We ran PET-OMAD-S+D3(BJ) (machine-learned potential) on ordered GaTe0.125Se0.5S0.375 [#156] and found that its lowest optical phonon frequency at Γ (imaginary shown as negative) is 14.02 cm-1. When RbCdInI4Br2 [#5] ((001) biaxial strain, ε = -1.5%) is calculated with PBEsol, the E(ε) − E(0) is 1.434 meV/atom and the average of the two in-plane principal stresses (tension taken as positive) is -0.353 GPa. We ran PBEsol on Ag4Au5Cu [#10] and found that its Debye temperature derived from elastic moduli is 180.9 K. We ran PBEsol on BaCo2Sn2 [#139] (in the unit cell of BaCo2Ge2) and found that its mean NN distance is 2.575 Å and its average Sn-site bond length (4 nearest neighbors) is 2.409 Å. When CdAl2O4 [P-42m] is calculated with MACE-MPA-0 (machine-learned potential), the Voigt–Reuss–Hill shear modulus is 40.95 GPa, the modulus of elasticity (Hill average) is 108.5 GPa, the second-order elastic constant C11 is 135.2 GPa, the second-order elastic constant C12 is 99.60 GPa, the second-order elastic constant C13 is 73.70 GPa and the second-order elastic constant C33 is 163.2 GPa. We ran PBEsol on ordered Sn1.5Si0.5C [#1] (external pressure of 5 GPa) and found that its average DOS within approximately ±0.2 eV of the Fermi level is 0.190 states/eV per atom. When TaTiNb5Pd [#71] is calculated with r²SCAN, the average DOS within approximately ±0.2 eV of the Fermi level is 1.261 states/eV per atom. We ran HSE06+D3 on Hf3Br2Cl4 [P3m1] and found that its m_e* is 0.58 m_e.